{"formula": "trigonal TiCoSi", "sg": "P31m", "case": "substitutional Y on the Ti site, 1-in-9 replacement", "xc": "r²SCAN", "substitutional energy [eV]": 1.4}
{"formula": "Pt", "case": "substitutional Si, 1-in-27 replacement", "xc": "TM", "remark": "doubtful: it includes the strain energy of another functional's geometry", "substitutional energy [eV]": -1.6}
{"formula": "monoclinic BaSr2Zn", "sg": "C2/m", "case": "substitutional Cd on the Zn site, 1-in-8 replacement", "xc": "r²SCAN", "substitutional energy [eV]": -0.3}
{"formula": "RuB2", "sg": "Pmmn", "case": "Cu substituting for Ru, 1 in 8", "xc": "PBEsol", "substitutional energy [eV]": 2.8}